Simulation summary

Compound, Symmetry, Case, Method, Remark, Result
Ni7Lu3B2, "P6_3/mmc, no. 194", cell and coordinates from the r²SCAN meta-GGA, LAK + Boltzmann transport with a constant mean free path, the same calculation in r2SCAN missed its lab check, "normal Hall coefficient at 295 K (low field along a, negative for n-type conduction) -3.63 ×10⁻¹⁰ m³/C; 295 K low-field ordinary Hall coefficient (B along c, electrons negative, holes positive) 0.895 ×10⁻¹⁰ m³/C; ordinary Hall effect (OHE) coefficient averaged over orientations at 295 K (weak field, negative for electrons) -2.12 ×10⁻¹⁰ m³/C"
CoMo3B3, "Cmcm, no. 63", r2SCAN-optimized geometry with lattice parameters a < b < c, LAK + Boltzmann transport with a constant relaxation time, the same calculation in r2SCAN missed its lab check on Hall coefficients for a constant mean free path; a component's sign depends on the scattering that is assumed, "normal Hall coefficient at 295 K (low field along a, negative for n-type conduction) 4.41 ×10⁻¹⁰ m³/C; low-field ordinary Hall constant at 295 K for a field applied along the b direction (positive if hole-like) -0.922 ×10⁻¹⁰ m³/C; 295 K low-field ordinary Hall coefficient (B along c, electrons negative, holes positive) -3.49 ×10⁻¹⁰ m³/C; ordinary Hall effect (OHE) coefficient averaged over orientations at 295 K (weak field, negative for electrons) 0.001 ×10⁻¹⁰ m³/C"
Heusler InTiNi2, -, cell and coordinates from the r²SCAN meta-GGA, HSE06 + Boltzmann transport with a constant relaxation time, the same calculation in r2SCAN missed its lab check on Hall coefficients for a constant mean free path; the lattice has imaginary phonons at 295 K in one or more functionals; the mean Hall coefficient's sign depends on the scattering that is assumed, low-field Hall coefficient R0 at T = 295 K 1.09 ×10⁻¹⁰ m³/C
Sr3Rh8B6, Fmmm, "r2SCAN structure, axes a < b < c", PBEsol + Boltzmann transport with a constant relaxation time, the same calculation in r2SCAN missed its lab check on Hall coefficients for a constant mean free path, "normal Hall coefficient at 295 K (low field along a, negative for n-type conduction) 5.26 ×10⁻¹⁰ m³/C; low-field ordinary Hall constant at 295 K for a field applied along the b direction (positive if hole-like) 2.36 ×10⁻¹⁰ m³/C; 295 K low-field ordinary Hall coefficient (B along c, electrons negative, holes positive) 6.41 ×10⁻¹⁰ m³/C; ordinary Hall effect (OHE) coefficient averaged over orientations at 295 K (weak field, negative for electrons) 4.68 ×10⁻¹⁰ m³/C"
Al2Ta3C, "P4_132, no. 213", cell and coordinates from the r²SCAN meta-GGA, r²SCAN + Boltzmann transport with a constant relaxation time, this method missed its lab check on Hall coefficients for a constant mean free path, low-field Hall coefficient R0 at T = 295 K -7.38 ×10⁻¹⁰ m³/C
FeB-type NiY, -, "r2SCAN-relaxed structure, b < c < a", r²SCAN + Boltzmann transport with a constant mean free path, "this method missed its lab check; a component's sign depends on the scattering that is assumed; the bands' parts of the mean Hall coefficient nearly cancel, so unequal scattering could change even its sign; so anisotropic that a polycrystal's value can lie far from the mean", "normal Hall coefficient at 295 K (low field along a, negative for n-type conduction) -0.467 ×10⁻¹⁰ m³/C; low-field ordinary Hall constant at 295 K for a field applied along the b direction (positive if hole-like) -0.723 ×10⁻¹⁰ m³/C; 295 K low-field ordinary Hall coefficient (B along c, electrons negative, holes positive) 1.56 ×10⁻¹⁰ m³/C; ordinary Hall effect (OHE) coefficient averaged over orientations at 295 K (weak field, negative for electrons) 0.123 ×10⁻¹⁰ m³/C"
La4C2Br5, "Immm, no. 71", r2SCAN-optimized geometry with lattice parameters a < b < c, PBEsol + Boltzmann transport with a constant mean free path, "the same calculation in r2SCAN missed its lab check; without dispersion, so weakly bound layers or chains may lie too far apart; a component's sign depends on the scattering that is assumed; may not be converged; so anisotropic that a polycrystal's value can lie far from the mean; numerically unsure, as it hardly conducts in one direction", "normal Hall coefficient at 295 K (low field along a, negative for n-type conduction) 36.9 ×10⁻¹⁰ m³/C; low-field ordinary Hall constant at 295 K for a field applied along the b direction (positive if hole-like) -39.5 ×10⁻¹⁰ m³/C; 295 K low-field ordinary Hall coefficient (B along c, electrons negative, holes positive) -18.3 ×10⁻¹⁰ m³/C; ordinary Hall effect (OHE) coefficient averaged over orientations at 295 K (weak field, negative for electrons) -6.96 ×10⁻¹⁰ m³/C"
CsC8, P6/mmm, r2SCAN structure, LAK + Boltzmann transport with a constant relaxation time, the same calculation in r2SCAN missed its lab check on Hall coefficients for a constant mean free path; so anisotropic that a polycrystal's value can lie far from the mean, "normal Hall coefficient at 295 K (low field along a, negative for n-type conduction) -4.89 ×10⁻¹⁰ m³/C; 295 K low-field ordinary Hall coefficient (B along c, electrons negative, holes positive) 2.35 ×10⁻¹⁰ m³/C; ordinary Hall effect (OHE) coefficient averaged over orientations at 295 K (weak field, negative for electrons) -2.48 ×10⁻¹⁰ m³/C"
Al2Nb3C, "P4_132, no. 213", cell and coordinates from the r²SCAN meta-GGA, r²SCAN + Boltzmann transport with a constant mean free path, this method missed its lab check, low-field Hall coefficient R0 at T = 295 K -13.0 ×10⁻¹⁰ m³/C
Sc2Ni, Fd-3m, r2SCAN structure, PBEsol + Boltzmann transport with a constant mean free path, the same calculation in r2SCAN missed its lab check, low-field Hall coefficient R0 at T = 295 K 4.04 ×10⁻¹⁰ m³/C
Mo5Ge3, I4/mcm, r2SCAN structure, PBEsol + Boltzmann transport with a constant mean free path, the same calculation in r2SCAN missed its lab check, "normal Hall coefficient at 295 K (low field along a, negative for n-type conduction) -5.83 ×10⁻¹⁰ m³/C; 295 K low-field ordinary Hall coefficient (B along c, electrons negative, holes positive) 2.12 ×10⁻¹⁰ m³/C; ordinary Hall effect (OHE) coefficient averaged over orientations at 295 K (weak field, negative for electrons) -3.18 ×10⁻¹⁰ m³/C"
InCu2Y2, "P4/mbm, no. 127", cell and coordinates from the r²SCAN meta-GGA, HSE06 + Boltzmann transport with a constant mean free path, the same calculation in r2SCAN missed its lab check, "normal Hall coefficient at 295 K (low field along a, negative for n-type conduction) 0.973 ×10⁻¹⁰ m³/C; 295 K low-field ordinary Hall coefficient (B along c, electrons negative, holes positive) 2.22 ×10⁻¹⁰ m³/C; ordinary Hall effect (OHE) coefficient averaged over orientations at 295 K (weak field, negative for electrons) 1.39 ×10⁻¹⁰ m³/C"
L12 Rh3Sc, -, -, r²SCAN + Boltzmann transport with electron-phonon scattering, this method missed its lab check on Hall coefficients for a constant mean free path, low-field Hall coefficient R0 at T = 295 K 2.15 ×10⁻¹⁰ m³/C; lattice-scattering-limited Hall mobility at 295 K 15 cm² V⁻¹ s⁻¹
TiCuSi, Pnma, "r2SCAN structure, axes b < a < c", HSE06 + Boltzmann transport with a constant mean free path, the same calculation in r2SCAN missed its lab check, "normal Hall coefficient at 295 K (low field along a, negative for n-type conduction) 1.08 ×10⁻¹⁰ m³/C; low-field ordinary Hall constant at 295 K for a field applied along the b direction (positive if hole-like) 5.45 ×10⁻¹⁰ m³/C; 295 K low-field ordinary Hall coefficient (B along c, electrons negative, holes positive) 1.89 ×10⁻¹⁰ m³/C; ordinary Hall effect (OHE) coefficient averaged over orientations at 295 K (weak field, negative for electrons) 2.81 ×10⁻¹⁰ m³/C"
GaPtSc, "Pnma, no. 62", "relaxed using the r2SCAN functional, b the shortest axis and c the longest", r²SCAN with spin–orbit coupling + Boltzmann transport with a constant relaxation time, the same calculation in r2SCAN missed its lab check on Hall coefficients for a constant mean free path; a component's sign depends on the scattering that is assumed; so anisotropic that a polycrystal's value can lie far from the mean, "normal Hall coefficient at 295 K (low field along a, negative for n-type conduction) 6.26 ×10⁻¹⁰ m³/C; low-field ordinary Hall constant at 295 K for a field applied along the b direction (positive if hole-like) 2.15 ×10⁻¹⁰ m³/C; 295 K low-field ordinary Hall coefficient (B along c, electrons negative, holes positive) 1.30 ×10⁻¹⁰ m³/C; ordinary Hall effect (OHE) coefficient averaged over orientations at 295 K (weak field, negative for electrons) 3.24 ×10⁻¹⁰ m³/C"
LaNiSi, I41md, r2SCAN structure, r²SCAN + Boltzmann transport with a constant relaxation time, this method missed its lab check on Hall coefficients for a constant mean free path; a component's sign depends on the scattering that is assumed, "normal Hall coefficient at 295 K (low field along a, negative for n-type conduction) 4.93 ×10⁻¹⁰ m³/C; 295 K low-field ordinary Hall coefficient (B along c, electrons negative, holes positive) 0.055 ×10⁻¹⁰ m³/C; ordinary Hall effect (OHE) coefficient averaged over orientations at 295 K (weak field, negative for electrons) 3.31 ×10⁻¹⁰ m³/C"
NiRhAs, P4/nmm, r2SCAN structure, PBEsol + Boltzmann transport with a constant relaxation time, the same calculation in r2SCAN missed its lab check on Hall coefficients for a constant mean free path, "normal Hall coefficient at 295 K (low field along a, negative for n-type conduction) -3.60 ×10⁻¹⁰ m³/C; 295 K low-field ordinary Hall coefficient (B along c, electrons negative, holes positive) 2.10 ×10⁻¹⁰ m³/C; ordinary Hall effect (OHE) coefficient averaged over orientations at 295 K (weak field, negative for electrons) -1.70 ×10⁻¹⁰ m³/C"
YAuSi, P63/mmc, r2SCAN structure, LAK + Boltzmann transport with a constant mean free path, the same calculation in r2SCAN missed its lab check; the mean Hall coefficient's sign depends on the scattering that is assumed, "normal Hall coefficient at 295 K (low field along a, negative for n-type conduction) -6.56 ×10⁻¹⁰ m³/C; 295 K low-field ordinary Hall coefficient (B along c, electrons negative, holes positive) 2.33 ×10⁻¹⁰ m³/C; ordinary Hall effect (OHE) coefficient averaged over orientations at 295 K (weak field, negative for electrons) -3.60 ×10⁻¹⁰ m³/C"
Au2Ba, "P6/mmm, no. 191", -, r²SCAN + Boltzmann transport with electron-phonon scattering, this method missed its lab check on Hall coefficients for a constant mean free path, "normal Hall coefficient at 295 K (low field along a, negative for n-type conduction) -8.11 ×10⁻¹⁰ m³/C; 295 K low-field ordinary Hall coefficient (B along c, electrons negative, holes positive) -7.38 ×10⁻¹⁰ m³/C; ordinary Hall effect (OHE) coefficient averaged over orientations at 295 K (weak field, negative for electrons) -7.87 ×10⁻¹⁰ m³/C; lattice-scattering-limited Hall mobility at 295 K based on averages over directions 43 cm² V⁻¹ s⁻¹"
ZrAl3-type Pd3Mg, -, cell and coordinates from the r²SCAN meta-GGA, PBEsol + Boltzmann transport with a constant relaxation time, the same calculation in r2SCAN missed its lab check on Hall coefficients for a constant mean free path; the mean Hall coefficient's sign depends on the scattering that is assumed, "normal Hall coefficient at 295 K (low field along a, negative for n-type conduction) -2.46 ×10⁻¹⁰ m³/C; 295 K low-field ordinary Hall coefficient (B along c, electrons negative, holes positive) -2.89 ×10⁻¹⁰ m³/C; ordinary Hall effect (OHE) coefficient averaged over orientations at 295 K (weak field, negative for electrons) -2.60 ×10⁻¹⁰ m³/C"
K, Fm-3m, r2SCAN structure, r²SCAN + Boltzmann transport with a constant relaxation time, this method missed its lab check on Hall coefficients for a constant mean free path, low-field Hall coefficient R0 at T = 295 K -4.80 ×10⁻¹⁰ m³/C
IrLaSi, "P2_13, no. 198", cell and coordinates from the r²SCAN meta-GGA, LAK + Boltzmann transport with a constant relaxation time, the same calculation in r2SCAN missed its lab check on Hall coefficients for a constant mean free path, low-field Hall coefficient R0 at T = 295 K 8.29 ×10⁻¹⁰ m³/C
CdCu2 Laves phase, "P6_3/mmc, no. 194", cell and coordinates from the r²SCAN meta-GGA, r²SCAN + Boltzmann transport with a constant mean free path, "this method missed its lab check; the bands' parts of the mean Hall coefficient nearly cancel, so unequal scattering could change even its sign", "normal Hall coefficient at 295 K (low field along a, negative for n-type conduction) -0.590 ×10⁻¹⁰ m³/C; 295 K low-field ordinary Hall coefficient (B along c, electrons negative, holes positive) -0.767 ×10⁻¹⁰ m³/C; ordinary Hall effect (OHE) coefficient averaged over orientations at 295 K (weak field, negative for electrons) -0.649 ×10⁻¹⁰ m³/C"
In6Au4Rb, "P-6m2, no. 187", cell and coordinates from the r²SCAN meta-GGA, PBEsol + Boltzmann transport with a constant relaxation time, the same calculation in r2SCAN missed its lab check on Hall coefficients for a constant mean free path, "normal Hall coefficient at 295 K (low field along a, negative for n-type conduction) 0.953 ×10⁻¹⁰ m³/C; 295 K low-field ordinary Hall coefficient (B along c, electrons negative, holes positive) 6.40 ×10⁻¹⁰ m³/C; ordinary Hall effect (OHE) coefficient averaged over orientations at 295 K (weak field, negative for electrons) 2.77 ×10⁻¹⁰ m³/C"
HfI3 (hafnium triiodide), "P6_3/mcm, no. 193", cell and coordinates from the r²SCAN meta-GGA, HSE06 + Boltzmann transport with a constant mean free path, "the same calculation in r2SCAN missed its lab check; without dispersion, so weakly bound layers or chains may lie too far apart; this method found a gap on its coarse mesh, which may be false; so anisotropic that a polycrystal's value can lie far from the mean; numerically unsure, as it hardly conducts in one direction", "normal Hall coefficient at 295 K (low field along a, negative for n-type conduction) -6.83 ×10⁻¹⁰ m³/C; 295 K low-field ordinary Hall coefficient (B along c, electrons negative, holes positive) -3270 ×10⁻¹⁰ m³/C; ordinary Hall effect (OHE) coefficient averaged over orientations at 295 K (weak field, negative for electrons) -1100 ×10⁻¹⁰ m³/C"
L1₂-ordered AgPt3, -, cell and coordinates from the r²SCAN meta-GGA, r²SCAN with spin–orbit coupling + Boltzmann transport with a constant mean free path, the same calculation in r2SCAN missed its lab check, low-field Hall coefficient R0 at T = 295 K -0.365 ×10⁻¹⁰ m³/C
TlLa3C, "Pm-3m, no. 221", cell and coordinates from the r²SCAN meta-GGA, r²SCAN with spin–orbit coupling + Boltzmann transport with a constant relaxation time, the same calculation in r2SCAN missed its lab check on Hall coefficients for a constant mean free path, low-field Hall coefficient R0 at T = 295 K 6.08 ×10⁻¹⁰ m³/C
Be2Hf, "P6/mmm, no. 191", cell and coordinates from the r²SCAN meta-GGA, r²SCAN + Boltzmann transport with a constant mean free path, this method missed its lab check; the lattice has imaginary phonons at 295 K in one or more functionals, "normal Hall coefficient at 295 K (low field along a, negative for n-type conduction) 0.615 ×10⁻¹⁰ m³/C; 295 K low-field ordinary Hall coefficient (B along c, electrons negative, holes positive) 3.04 ×10⁻¹⁰ m³/C; ordinary Hall effect (OHE) coefficient averaged over orientations at 295 K (weak field, negative for electrons) 1.43 ×10⁻¹⁰ m³/C"
Sn5Rh6B2, "P-62m, no. 189", cell and coordinates from the r²SCAN meta-GGA, r²SCAN with spin–orbit coupling + Boltzmann transport with a constant relaxation time, the same calculation in r2SCAN missed its lab check on Hall coefficients for a constant mean free path, "normal Hall coefficient at 295 K (low field along a, negative for n-type conduction) 3.47 ×10⁻¹⁰ m³/C; 295 K low-field ordinary Hall coefficient (B along c, electrons negative, holes positive) -1.08 ×10⁻¹⁰ m³/C; ordinary Hall effect (OHE) coefficient averaged over orientations at 295 K (weak field, negative for electrons) 1.95 ×10⁻¹⁰ m³/C"
B19 IrMo, "Pmma, no. 51", "relaxed using the r2SCAN functional, b the shortest axis and c the longest", r²SCAN + Boltzmann transport with a constant relaxation time, this method missed its lab check on Hall coefficients for a constant mean free path, "normal Hall coefficient at 295 K (low field along a, negative for n-type conduction) 2.14 ×10⁻¹⁰ m³/C; low-field ordinary Hall constant at 295 K for a field applied along the b direction (positive if hole-like) 2.68 ×10⁻¹⁰ m³/C; 295 K low-field ordinary Hall coefficient (B along c, electrons negative, holes positive) 1.28 ×10⁻¹⁰ m³/C; ordinary Hall effect (OHE) coefficient averaged over orientations at 295 K (weak field, negative for electrons) 2.04 ×10⁻¹⁰ m³/C"
eta-TiNi3, P63/mmc, r2SCAN structure, LAK + Boltzmann transport with a constant relaxation time, the same calculation in r2SCAN missed its lab check on Hall coefficients for a constant mean free path; a component's sign depends on the scattering that is assumed, "normal Hall coefficient at 295 K (low field along a, negative for n-type conduction) 30.1 ×10⁻¹⁰ m³/C; 295 K low-field ordinary Hall coefficient (B along c, electrons negative, holes positive) 81.1 ×10⁻¹⁰ m³/C; ordinary Hall effect (OHE) coefficient averaged over orientations at 295 K (weak field, negative for electrons) 47.1 ×10⁻¹⁰ m³/C"
ZnPdSc, "Cmcm, no. 63", r2SCAN-optimized geometry with lattice parameters a < c < b, PBEsol + Boltzmann transport with a constant relaxation time, the same calculation in r2SCAN missed its lab check on Hall coefficients for a constant mean free path; the mean Hall coefficient's sign depends on the scattering that is assumed, "normal Hall coefficient at 295 K (low field along a, negative for n-type conduction) -0.374 ×10⁻¹⁰ m³/C; low-field ordinary Hall constant at 295 K for a field applied along the b direction (positive if hole-like) -0.138 ×10⁻¹⁰ m³/C; 295 K low-field ordinary Hall coefficient (B along c, electrons negative, holes positive) -0.611 ×10⁻¹⁰ m³/C; ordinary Hall effect (OHE) coefficient averaged over orientations at 295 K (weak field, negative for electrons) -0.374 ×10⁻¹⁰ m³/C"